Calculated properties

According to r²SCAN, for one domain at 0 K, Na3 O4 V1 (P-43m, no. 215) has an absolute c-axis piezoelectric strain coefficient d33 of 0.0 pC/N. According to hybrid DFT (HSE06), zinc-blende MnSe (F-43m, no. 216) has a formation energy of -1.07 eV/atom. As measured, MnSe (cubic, Fm-3m) has a formation enthalpy of -155.6 kJ/mol (298 K).